Simulation summary

Within r2SCAN meta-GGA, Si on the Hf site (Si_Hf) in monoclinic HfO₂ (space group No. 14) (charge 0, atom: O with 1 Si at 1.71 Å and 3 Hf at 2.35 to 2.77 Å, 1.7 Å from the defect) is found to have a Bader charge of O (ground state) of -1.51 e and a change in the Bader charge of O (from the perfect crystal) of -0.16 e.
Nb/N co-doped CaTiO₃ perovskite (1 Nb replacing Ti and 1 N replacing O per 8 f.u.) (lowest arrangement found, stress-free, space group P1, pseudocubic axes a ≤ b ≤ c, single domain at 0 K and fixed strain) was studied in r²SCAN+rVV10 with PBEsol's Born charges and ε∞ (remark: this method missed its lab check; functionals disagree on how polar it is; the cell is polar, so this may be a frozen ferroelectric's response; r2SCAN+rVV10 overestimates undoped CaTiO3's permittivity), where its mean static permittivity equals 152, its static permittivity along a equals 162, its static permittivity along b equals 183 and its static permittivity along c equals 111.